When an excess oxygen atom in a-Ru46W28N26 (averaged over supercells, most stable site in each) is calculated with r2SCAN (remark: a most stable site has a host atom moved to another place, and a lower one may have been missed; a learned potential made the glass), the distance from O to the nearest host atom is 2.01 Å and the coordination number of O is 3.7.